First-principles data

A tin substitutional on antimony (Sn_Sb) (site 3 of 3) in AlAsGa6Sb6 (Imm2) (1 out of 12) was studied in r2SCAN meta-GGA, where its calculated largest gap near EF equals 0.371 eV and its calculated gap between the highest occupied and lowest unoccupied levels equals 0.000 eV. A neutral cadmium-on-tellurium antisite defect (Cd_Te) in Cd2HgSTe2 (I-4m2) (30-atom supercell) was studied in HISS, where its calculated largest gap near EF equals 0.715 eV and its calculated gap between the highest occupied and lowest unoccupied levels equals 0.713 eV. K2TeI4 (I4/mmm) was studied in HSE06 hybrid DFT, where its calculated largest gap near EF equals 2.402 eV and its calculated gap between the highest occupied and lowest unoccupied levels equals 2.402 eV. Pb20S15Se6Sn (Cm) was studied in HSE06 hybrid DFT, where its calculated largest gap near EF equals 0.614 eV and its calculated gap between the highest occupied and lowest unoccupied levels equals 0.614 eV. Within HSE06 hybrid DFT, a gallium substitutional on cadmium (Ga_Cd) (next to 4 S) in ordered Mg0.4Cd0.6S0.8Te0.2 (I-4m2) (1 out of 15) is found to have a calculated largest gap near EF of 1.389 eV and a calculated gap between the highest occupied and lowest unoccupied levels of 0.000 eV. Within HSE06 hybrid DFT, a bromine substitutional on iodine (Br_I) (5-fold site) in Cs3I6La (P4_2/m) (1 out of 24) is found to have a calculated largest gap near EF of 4.377 eV and a calculated gap between the highest occupied and lowest unoccupied levels of 4.377 eV. Within HISS, H2HfSe (R3m) is found to have a calculated largest gap near EF of 1.540 eV and a calculated gap between the highest occupied and lowest unoccupied levels of 1.540 eV. Within DFT (PBEsol), a bismuth substitutional on phosphorus (Bi_P) in chalcopyrite GeMgP2 (5% Bi doping) is found to have a calculated largest gap near EF of 1.124 eV and a calculated gap between the highest occupied and lowest unoccupied levels of 1.124 eV. Experiment gives undoped GeMgP2 (sphalerite, F-43m) a band gap of 2.0 eV.